Q: What does r²SCAN+U, scaled to measurement give for monoclinic BiCd$_2$O$_6$P (Cc)?
A: The r²SCAN+U emission energy E$_{em}$ of Mn²⁺ is 1.82 eV.

Q: What does r²SCAN+U, scaled to measurement give for hexagonal CdLiBO$_3$?
A: The r²SCAN+U emission energy E$_{em}$ of Mn²⁺ is 1.78 eV.

Q: What does r²SCAN+U, scaled to measurement give for Mg2ZnCl6 (Cm)?
A: The r²SCAN+U emission energy E$_{em}$ of Mn²⁺ is 1.86 eV.

Task: estimate the r²SCAN+U, scaled to measurement result for trigonal MgCd$_3$Cl$_8$ (magnesium cadmium chloride) (P$\bar{3}$m1).
Answer: r²SCAN+U emission energy E$_{em}$ of Mn²⁺ 1.88 eV

Task: estimate the r²SCAN+U, scaled to measurement result for Pb2CdCl2F4 (I4/mmm).
Answer: r²SCAN+U emission energy E$_{em}$ of Mn²⁺ 2.30 eV

Q: What does r²SCAN+U, scaled to measurement give for trigonal ZnF$_2$ (zinc fluoride) (P3$_1$21)?
A: The r²SCAN+U emission energy E$_{em}$ of Mn²⁺ is 2.03 eV.

Task: estimate the r²SCAN+U, scaled to measurement result for rock-salt CaO (Fm$\bar{3}$m).
Answer: r²SCAN+U emission energy E$_{em}$ of Mn²⁺ 2.03 eV

Q: What does r²SCAN+U, scaled to measurement give for orthorhombic BaCdZnF$_6$ (barium cadmium zinc fluoride) (Cmc2$_1$) (ion: Mn2+)?
A: The r²SCAN+U emission energy E$_{em}$ of Mn²⁺ is 2.00 eV.

Task: estimate the r²SCAN+U, scaled to measurement result for monoclinic CdSrP$_2$O$_7$ (P2$_1$/c).
Answer: r²SCAN+U emission energy E$_{em}$ of Mn²⁺ 1.93 eV